Calculated properties

r2SCAN on rescaled PBEsol geometries gives a freestanding [111]-oriented nanowire, 0.84 nm in diameter, of cubic cobalt monoaluminide (CoAl) (Pm3̄m) (wire stoichiometry Al₁₂Co₁₂, 24 atoms in the 1D unit cell) a N(EF) of 0.369 states/(eV atom).

r2SCAN+rVV10//rev-vdW-DF2 gives the reaction Ni(Me-amd)2* + H* → Ni(Me-amd)* + HMe-amd* on Si-terminated NiSi2(111) (HMe-amd: N,N'-dimethylacetamidine, Me-amd: N,N'-dimethylacetamidinate) (remark: the same calculation in rev-vdW-DF2 missed its lab check; the saddle is only one stage's, and another may be higher; DFT didn't follow the whole path) a barrier height from the separately adsorbed reactants of 1.46 eV.

PBE0-D3(BJ)//ωB97X-D3(BJ) gives TiBr₄ + (CH₃)₂NNH₂ → Ti(CH₃N(CH₃)NH)Br₃ + HBr (protonolysis, gas phase) (remark: the same calculation in ωB97M-V missed its lab check on activation energies) a 298 K activation enthalpy for the singlet channel measured from the separated-reactant asymptote of -7.2 kJ/mol.

HSE06 gives wurtzite GaN:Sc with 25% cation substitution and Sc columns running along the c axis (monodomain state, Ga₃₆Sc₁₂N₄₈ cell at its equilibrium lattice parameters) (remark: the same calculation in r2SCAN+rVV10 missed its lab check) a piezoelectric coefficient d33 of 7.0 pm/V, a piezoelectric coefficient d31 of -2.9 pm/V, a piezoelectric coefficient d15 of -3.1 pm/V and an effective piezoelectric coefficient d33,f of a clamped film along c of 4.69 pm/V.

r²SCAN gives Ga replacing Si neighboring H in an interstitial position in zinc-blende Si₀.₅Ge₀.₅ (ordered alloy, charge state 0, Cs symmetry) a length of the H–Ge bond at the defect center in a supercell of 64 lattice sites with single-k-point sampling of 1.578 Å and a net spin magnetic moment of 0 μ_B.

transition-state theory on rev-vdW-DF2//r2SCAN+rVV10 gives the reaction O-H* + Hf(NO3)4 → O-Hf(NO3)3* + HNO3 at a full inhibitor layer of acetic acid (bound by AcOH + OH* → C2H3O2* + H2O; 3.4 per nm²) on amorphous SiO₂ surface with an OH density of 4.1 nm⁻² (surface cell area 1.45 nm², p = 10 Pa) (remark: not checked against measurements; one patch of a glass that a learned potential made; the slab has a lower form; with estimated vibrations) an Arrhenius activation energy referenced to the adsorbed state at 250 °C of 1.69 eV, a log10 of the rate constant from the adsorbed state in s⁻¹ at 250 °C of -3.2, a log kb (base 10, backward reaction, s⁻¹) at 250 °C of 12.1 and a log10 of the fraction of impinging molecules that react at 250 °C of -11.9.

PBEsol on rescaled r2SCAN geometries gives a freestanding (110) thin film (t = 1.84 nm) of tetragonal copper dialuminide (CuAl₂) (I4/mcm) (atomic layers: 17, termination: Al on both faces, as-cut spacing to next Al layer: 1.35 Å, adsorbate: ordered N on top face, coverage: 4.9 atoms/nm², temperature: 300 K, transport direction: [11̄1̄]) (remark: not checked against measurements) a Sharvin conductance per unit width with EF shifted by -0.2 eV of 13.9 G₀/nm, a Sharvin conductance per unit width with EF shifted by -0.1 eV of 13.6 G₀/nm, a Sharvin conductance per unit width with EF shifted by +0.1 eV of 13.5 G₀/nm and a Sharvin conductance per unit width with EF shifted by +0.2 eV of 13.0 G₀/nm.

r2SCAN+rVV10 gives a single Al_ad on Si(111) with all top-layer Si atoms singly H-terminated (remark: this method missed its lab check on barriers; the adatom is only metastable, as it can react with the surface; may depend on the cell and k-mesh) an adatom migration barrier for hopping in the most favourable direction of 0.053 eV.

r²SCAN predicts that H interstitial in amorphous In-Ga-Sn-O (In:Ga:Sn = 4:1:1) (model 1 (155 atoms/cell), Fermi level at EC, reservoir ½H₂) (remark: a learned potential made the glass; not checked against measurements; the trap may ionise in a larger cell) has a formation energy E_f at the most favorable site for OH with two neighboring trapped electrons at charge -1 of 0.26 eV.

r2SCAN+rVV10 predicts that one ruthenium atom on a suspended hexagonal BN single layer with one boron monovacancy (where the adatom comes to rest) (remark: this method missed its lab check) has a vertical distance from the sheet midplane of 1.27 Å.

ωB97M-V//ωB97X-D3(BJ) predicts that gaseous PO2 (name: phosphorus dioxide) has an O 2p weight in the hole orbital created by vertical ionization of 48 %, a P 3s weight in the hole orbital created by vertical ionization of 30 %, a P 3p weight in the hole orbital created by vertical ionization of 14 %, a fraction of the vertically ionized orbital outside the occupied free-atom shells of 7 % and a r_rms of the orbital vacated on vertical ionisation of 1.5 Å.

r²SCAN predicts that Si-doped m-Hf₀.₅Zr₀.₅O₂ (space group P21/c), 6.25 cat.% Si, with uncompensated O vacancies at 3.12% of O sites (cell and ions relaxed to zero stress, single Hf₁₅Zr₁₅Si₂O₆₂ SQS cell) (remark: not checked against measurements; the polar phase is strongly distorted) has a ΔE vs. Pca2_1 of -39.4 meV per formula unit.

PBEsol ΔSCF on r2SCAN+rVV10 geometries predicts that an O atom (in CO; bonded to C) of reacted Cr(CO)6 (split into C5CrO5 (on Al and Ru) and CO (on Al and Ru)) on bare RuAl(110) (coverage 1.00 per nm²) (remark: not checked against measurements; other products may be lower) has an O 1s BE shift (after adding the work function of the surface without adsorbates, reference: O attached to C in Cr(CO)₆ vapor) of -4.25 eV.

ωB97M(2)//PBE0-D3(BJ) gives the gas-phase reaction Sc(iPr-fmd)3 → Sc(iPr-fmd)2 + iPr-fmd (iPr-fmd: N,N'-diisopropylformamidinato) (remark: not checked against measurements) a BDE at 298 K of 488.7 kJ/mol.

r2SCAN+rVV10 gives a bilayer of WSSe (Se-W-S from the bottom) on MoSe2 sliding from AbA BcB to AbA CaC stacking (stacking written from the bottom layer up, anion sites capitalized, lattice mismatch fully accommodated by strain) (remark: not checked against measurements) an a of 3.267 Å, a biaxial strain ε applied to the MoSe₂ layer of -1.07 %, a biaxial strain of the WSSe (Se-W-S from the bottom) layer of 0.93 %, a magnitude of the electrostatic potential step across a lone WSSe layer on this lattice of 0.707 V, an electrostatic potential step change (top − bottom, in vacuum) of 82.4 mV and a switchable P_2D (half the absolute change in vertical dipole per area) of 0.365 pC/m.

PBE0-D3(BJ)//ωB97X-D3(BJ) predicts that the gas-phase dissociative ionization e⁻ + SnEtCl3 → SnEtCl2 + Cl⁺ + 2 e⁻ (remark: not checked against measurements) has a thermochemical onset at 0 K of 16.65 eV.

harmonic transition-state theory on r2SCAN+rVV10//rev-vdW-DF2 predicts that the elementary step AlH₃* + RhCl₃* → AlH₃Cl* + RhCl₂* on Al/Rh-terminated RhAl(110) (remark: the same calculation in rev-vdW-DF2 missed its lab check on barriers; no saddle, as the path falls straight to the products) has a log10 of the forward rate constant in s⁻¹ at 200 °C, per site at unit coverages of 12.3, a log10 of the forward rate constant in s⁻¹ at 300 °C, per site at unit coverages of 12.4, a log10 of the forward rate constant in s⁻¹ at 400 °C, per site at unit coverages of 12.5 and a log10 of the reverse rate constant in s⁻¹ at 300 °C, per site at unit coverages of 4.2.

r2SCAN on r2SCAN+rVV10 geometries predicts that a C atom (bonded to H and 2 C; one of 2 alike) of gaseous pyrrole (isolated molecule) has a Bader charge on C in the ground state of -0.08 e and a QTAIM charge of C in the presence of the core hole, including the hole's charge of -1.21 e.

r²SCAN predicts that Mo replacing Ge in argutite (germanium(IV) oxide) (q = +2) (remark: such values missed their lab check) has a mean initial-state O 1s binding energy shift of 2 atoms at 1.8 Å from the defect centre, relative to the pristine crystal of 1.79 eV, an initial-state O 1s core-level binding energy shift relative to the pristine crystal, averaged over 2 atoms at 1.9 Å from the defect center (lower value of 2 inequivalent site types at that distance) of 1.25 eV, an initial-state O 1s core-level binding energy shift relative to the pristine crystal, averaged over 2 atoms at 1.9 Å from the defect center (higher value of 2 inequivalent site types at that distance) of 1.35 eV, a mean initial-state Ge 2p binding energy shift of 2 atoms at 3.0 Å from the defect centre, relative to the pristine crystal of 0.87 eV, a mean initial-state O 1s binding energy shift of 2 atoms at 3.2 Å from the defect centre, relative to the pristine crystal of 0.72 eV and an initial-state O 1s core-level binding-energy shift relative to the perfect crystal (single atom 3.4 Å from the defect center, lower value of the 2 inequivalent sites at that distance) of 0.49 eV.

r2SCAN+rVV10 predicts that a Cl atom (bonded to Mo, and to Ir of the surface; Cl-Mo 2.82 Å, Cl-surface Ir 2.36 Å) of intact adsorbed MoOCl4 on uncovered (111) face of iridium (adsorbed at an areal density of 0.98/nm²) (remark: partly dissociated, with a bond stretched by over 18%; at best metastable, as a reacted form is lower) has a height h above the top non-H atom of the adsorbate-free slab of 2.4 Å.

HSE06 ΔSCF on r2SCAN geometries gives Cl on O's site next to a vacancy of O in Cu2O (Pn-3m) (charge -1, atom: O with 4 Cu at 1.82 to 1.90 Å, 4.2 Å from the defect) (remark: such values missed their lab check) an O 1s BE shift vs. pristine crystal of -1.16 eV.

HSE06 predicts that Li on Zn's site in InGaZnO4 (P2/m) (Ga and Zn ordered in rows, charge +1, spin 1, about C1 symmetry, nucleus: In with 6 O at 2.15 to 2.26 Å, 3.09 Å from the atom with the most spin) (remark: the isotropic part lacks core polarization) has an A_iso(¹¹⁵In) of -19.1 MHz and an anisotropic ¹¹⁵In hyperfine interaction constant b (A∥ = a + 2b) of -0.39 MHz.

transition-state theory on HSE06-D3(BJ)//r2SCAN+rVV10 predicts that the reaction O-H* + HfCp2Cl2 → O-Hf(C5H5)Cl2* + CpH (with further changes of bonds; HfCp2Cl2 = dichlorobis(cyclopentadienyl)hafnium) on amorphous TiO₂ surface with an OH density of 4.1 nm⁻² (surface cell area 1.46 nm², p = 10 Pa) (remark: r2SCAN+rVV10 missed its lab check on sticking probabilities; one patch of a glass that a learned potential made; other bonds change too; with estimated vibrations) has a log10 of net reaction events per site per second at 150 °C, disregarding competing reactions of 3.5, a log10 of net reaction events per site per second at 250 °C, disregarding competing reactions of 4.0, a log10 of net reaction events per site per second at 350 °C, disregarding competing reactions of 3.7 and a log10 of net reaction events per site per second at 450 °C, disregarding competing reactions of 3.1.

r2SCAN with HSE06 band edges gives interstitial Cl in ScAl7N8 (Cm) (an ordered alloy) (remark: a lower state may be missing; not converged with the cell's size; a charge may not be stable; the host's gap may be too narrow; the guest may have taken a host atom's site) a trap level Et − Ev (2+/+) of 2.07 eV and a trap depth Ec − Et (2+/+) of 3.28 eV.

r2SCAN ΔSCF on r2SCAN+rVV10 geometries gives a Zr atom (bonded to 4 I, and to 3 O of the surface) of intact adsorbed ZrI4 on hydroxylated alpha-phase Al₂O₃ (0001) with 15.3 × 10¹⁴ bridging OH groups per cm² (adsorbed at an areal density of 0.73/nm²) (remark: its lab check passed, but had no case like this; its calibration, in a metal, may not carry over; less sure for a transition metal in a compound) a Zr 3d5/2 binding energy (referenced to the vacuum level of the adsorbate-free surface, calibrated to one measured line) of 186.12 eV.

LAK on r2SCAN geometries gives an O atom (neighbours Ga at 1.85 Å (which has 3 O), Ga at 1.92 Å (4 O), Ga at 1.94 Å (4 O); 2.56 Å from the defect) at an O vacancy (charge +1; the missing O was bonded to 1 Ga and 2 Zn; nearest metals Zn at 1.6 Å, Ga at 1.8 Å, Zn at 2.4 Å, Ga at 3.2 Å and Zn at 3.4 Å) in non-crystalline Ga-Zn oxide of metal composition Ga:Zn = 1:2 (remark: a learned potential made the glass; this form is never the stable one in HSE06) a l = 0 component of the spin population in the atom's PAW augmentation sphere of 0.006 electrons and an atomic p spin population (PAW sphere) of 0.057 electrons.

B2GP-PLYP-D3(BJ)//ωB97X-D3(BJ) predicts that dissociative electron ionisation of an isolated CF₃CF=CHF molecule into H⁺, neutral CF₃CFCF and 2 outgoing electrons (parent molecule: (Z)-1,2,3,3,3-pentafluoropropene) (remark: this method's mean absolute error is over its lab check's limit) has a thermochemical onset at 0 K of 18.49 eV.

HSE06 ΔSCF on r2SCAN+rVV10 geometries predicts that a surface O atom (bonded to H and Zr, and to Zr of the adsorbate; 0.2 Å above the adsorbate-free surface's top heavy atom) beside the adsorbed product of the step (O)2Zr(NMe2)2* + H2O → (O)2Zr(NMe2)(OH)* + HNMe2 (earlier: Zr(NMe2)4 binds at O-H and loses NMe2 as HNMe2, then the grafted group loses NMe2 as HNMe2 to another O-H) on hydroxylated monoclinic ZrO2(-111), with 4.5 bridging OH per nm² (coverage 0.75 per nm²) (remark: its lab check passed, but had no case like this; the product may have lower forms) has an O 1s binding energy (referenced to the vacuum level of the adsorbate-free surface, calibrated to one measured line) of 536.12 eV and a binding energy offset of the oxygen 1s photoemission peak from the substrate's own peak of 1.49 eV.

r2SCAN-D4/SMD//B3LYP-D4 with no outer waters predicts that the aqueous equilibrium [Hg(H2O)6]²⁺ + C3H3N2⁻ ⇌ [Hg(C3H4N2)(OH)(H2O)]⁺ + 4 H2O (ligand, in any protonation state: imidazole) (remark: the same calculation in ωB97M-V/SMD missed its lab check; the method's mean absolute error on like measurements is 8.8 log units) has a log10 K_assoc at T = 25 °C of 31.3.

HSE06 (relaxed in HSE06) predicts that interstitial H in non-crystalline Ga-Zn oxide of metal ratio Ga:Zn = 1:5 (mean of the values at the individual sites) (remark: a learned potential made the glass; not checked against measurements; some of its traps are shallow in r2SCAN, and may ionise in a larger cell) has an energy of a hydroxyl group with two neighbouring trapped electrons, referenced to the hydride (net charge -1) of -0.06 eV.

r2SCAN+rVV10 predicts that polar orthorhombic (Pca21) Hf0.5Zr0.5O2 with Sc on 6.25% of the cation sites, compensating vacancies on 1.56% of the O sites and uncompensated vacancies on 1.56% of the O sites (stress-free, one quasi-random Hf15Zr15Sc2O62 cell) has a cell volume normalized per cation site of 33.47 Å³ and a ⟨δ_polar⟩ of the anions from fluorite sites of 0.275 Å.

r2SCAN-D4/SMD//B3LYP-D4 predicts that the wet-etch step in which aqueous HF₂⁻ cleaves Si(OH)F₂-H at the Si-H bond (with 3 extra explicit water molecules and 1 M etchant, via an associative route other than the lowest route identified) (remark: this method missed its lab check) has a Δ‡G at 25 °C (greatest increase from the reactants or any preceding local minimum) of 41.7 kJ/mol.